DFT results

Within DFT-LDA, Bi$_2$Pd$_3$S$_2$ [I2$_1$3, no. 199] is found to have an electronic density of states near the Fermi level (within about 0.4 eV) of 0.279 states/eV per atom. A neutral Sc vacancy (8-fold site) in Sc4Pt3Ga [R-3m] (32-atom cell) was studied in optB86b-vdW, where its electronic density of states near the Fermi level (within about 0.4 eV) equals 0.670 states/eV per atom. Pb at the As position (PbAs) (site 2 of 3) in As$_4$Cu$_3$PtSr$_2$ [P$\bar{4}$m2, no. 115] (with 25% lead) was studied in rMS-RPBEl, where its electronic density of states near the Fermi level (within about 0.4 eV) equals 0.340 states/eV per atom. Cu at the Rh position (CuRh) in HfNi$_4$Rh [F$\bar{4}$3m, no. 216] (1 in every 4 substituted) was studied in r²SCAN, where its electronic density of states near the Fermi level (within about 0.4 eV) equals 1.059 states/eV per atom. Within mBEEF, a neutral Ti interstitial in TiNbC [R3m] (24-atom cell) is found to have an electronic density of states near the Fermi level (within about 0.4 eV) of 0.591 states/eV per atom. Within r2SCAN+SOC, In at the Si position (InSi) in CuRh$_2$Si [P4/mmm, no. 123] (1 in every 8 substituted) is found to have an electronic density of states near the Fermi level (within about 0.4 eV) of 0.513 states/eV per atom. Zn at the Al position (ZnAl) (next to 6 Al, 5 Pt and 2 Rh) in Al$_4$Pt$_3$Rh [R3, no. 146] (1 in every 16 substituted) was studied in vdW-DF-cx, where its electronic density of states near the Fermi level (within about 0.4 eV) equals 0.422 states/eV per atom. Within HSE03, L12 GeNi$_3$ (remark: doubtful: the average over energy may be far from the value at the Fermi level itself, and can even change the other way) is found to have an electronic density of states near the Fermi level (within about 0.4 eV) of 0.483 states/eV per atom. An ultrathin sheet of NbS$_6$Sn$_2$ was studied in DFT-LDA, where its electronic density of states near the Fermi level (within about 0.4 eV) equals 0.253 states/eV per atom. AlY$_2$Zn$_2$ [P4/mbm, no. 127] was studied in vdW-DF3-opt2, where its electronic density of states near the Fermi level (within about 0.4 eV) equals 0.833 states/eV per atom. Within TM, neutral antisite Zr on the Sc sublattice (ZrSc) in ScZn$_2$Zr [Fm$\bar{3}$m, no. 225] (32 atoms/cell) is found to have an electronic density of states near the Fermi level (within about 0.4 eV) of 0.793 states/eV per atom. Within SOGGA, Cl at the O position (ClO) (next to 2 Ca and 3 Ti) in CaO$_4$Ti$_2$ [Cmcm, no. 63] (1 in every 24 substituted) is found to have an electronic density of states near the Fermi level (within about 0.4 eV) of 0.434 states/eV per atom. The neutral Ti vacancy (VTi) in PdSnTi$_6$ [Pm$\bar{3}$, no. 200] (32 atoms/cell) was studied in GGA-PBEsol, where its electronic density of states near the Fermi level (within about 0.4 eV) equals 1.280 states/eV per atom. GeNb$_3$Si$_2$Zr$_3$ [P$\bar{6}$2m, no. 189] was studied in r2SCAN+rVV10, where its electronic density of states near the Fermi level (within about 0.4 eV) equals 0.582 states/eV per atom. Sr at the La position (SrLa) in La$_4$Rh [I4$_1$/amd, no. 141] (1 in every 24 substituted) was studied in HSE, where its electronic density of states near the Fermi level (within about 0.4 eV) equals 0.924 states/eV per atom. AsCNbTi [P$\bar{3}$m1, no. 164] was studied in rev-vdW-DF2, where its electronic density of states near the Fermi level (within about 0.4 eV) equals 0.299 states/eV per atom. Within optPBE-vdW, Li at the Au position (LiAu) in AlAuTa$_2$ [Immm, no. 71] (1 in every 9 substituted) is found to have an electronic density of states near the Fermi level (within about 0.4 eV) of 0.613 states/eV per atom. Within MS-PBEl, Ru at the Fe position (RuFe) in Fe$_2$MnSi [Fm$\bar{3}$m, no. 225] (1 in every 16 substituted) (remark: doubtful) is found to have an electronic density of states near the Fermi level (within about 0.4 eV) of 0.601 states/eV per atom, a near-E$_F$ spin polarization of 92.37 %, a total spin magnetic moment of the cell of 24 Bohr magnetons and a maximum site-projected spin moment of 2.537 Bohr magnetons. Within SCAN+rVV10, Ca substituting for Mg in MgSc3Ni2 [P4/mmm] (25% Ca) is found to have an electronic density of states near the Fermi level (within about 0.4 eV) of 0.748 states/eV per atom. Within r2SCAN+rVV10, nickel at the ruthenium position (NiRu) (8-fold site) in Al2RhRu2Nb [P4mm] (1 in 8) is found to have an electronic density of states near the Fermi level (within about 0.4 eV) of 0.443 states/eV per atom. Within HSE, In5AlN2As4 [P3m1] is found to have an electronic density of states near the Fermi level (within about 0.4 eV) of 0.060 states/eV per atom. Neutral antisite Al on the Ti sublattice (AlTi) in AlMo$_4$TiW$_2$ [R$\bar{3}$m, no. 166] (32 atoms/cell) was studied in r²SCAN, where its electronic density of states near the Fermi level (within about 0.4 eV) equals 0.804 states/eV per atom. Within HISS+SOC, Nb at the Ta position (NbTa) in Al$_4$Co$_2$TaTi [Pmm2, no. 25] (1 in every 4 substituted) is found to have an electronic density of states near the Fermi level (within about 0.4 eV) of 0.226 states/eV per atom. Within r²SCAN, Cr substituting for V in VRu2Si [P4/mmm] (1 in 8) (remark: doubtful) is found to have an electronic density of states near the Fermi level (within about 0.4 eV) of 0.600 states/eV per atom. Within r²SCAN, AuCu$_2$ [I4$_1$/amd, no. 141] is found to have an electronic density of states near the Fermi level (within about 0.4 eV) of 0.271 states/eV per atom. Hf at the Ti position (HfTi) (site 2 of 2) in AgAl$_3$Ti$_2$ [P3m1, no. 156] (1 in every 8 substituted) was studied in HSE, where its electronic density of states near the Fermi level (within about 0.4 eV) equals 0.446 states/eV per atom. Within TM, Ti5Nb3CN7 [Cm] is found to have an electronic density of states near the Fermi level (within about 0.4 eV) of 0.410 states/eV per atom. Si at the Ga position (SiGa) (site 1 of 4) in ordered MgGa$_{4.5}$Al$_{0.5}$ [P4/mmm, no. 123] (1 in every 18 substituted) was studied in DFT-LDA, where its electronic density of states near the Fermi level (within about 0.4 eV) equals 0.380 states/eV per atom. Within GGA-PBEsol, Al at the Ga position (AlGa) (7-fold site) in Cu$_2$Ga$_7$Y$_3$ [C2/m, no. 12] (1 in every 21 substituted) is found to have an electronic density of states near the Fermi level (within about 0.4 eV) of 0.327 states/eV per atom. Zn at the Pt position (ZnPt) in A15 Nb$_3$Pt [Pm$\bar{3}$n, no. 223] (1 in every 8 substituted) was studied in HSE, where its electronic density of states near the Fermi level (within about 0.4 eV) equals 0.735 states/eV per atom. Within GGA-PBEsol, O at the C position (O$_{\mathrm{C}}$) (site 3 of 3) in C$_5$NTi$_3$V$_3$ [P4/mmm, no. 123] (1 in every 20 substituted) is found to have an electronic density of states near the Fermi level (within about 0.4 eV) of 0.457 states/eV per atom, a near-E$_F$ spin polarization of 0.35 %, a total spin magnetic moment of the cell of 0.147 Bohr magnetons and a maximum site-projected spin moment of 0.041 Bohr magnetons. Within DFT-LDA, AlRuZr [P31m, no. 157] is found to have an electronic density of states near the Fermi level (within about 0.4 eV) of 0.695 states/eV per atom.